ErWO$_{4}$Cl [C2/m, No. 12] was studied in r2SCAN, where its average QTAIM charge of Er equals 2.28 e, its average QTAIM charge of W equals 3.00 e, its average QTAIM charge of O equals -1.14 e and its average QTAIM charge of Cl equals -0.74 e. Within r2SCAN, GdNiAl$_{2}$ [Cmcm, No. 63] is found to have a K$_{0}$ of 92 GPa.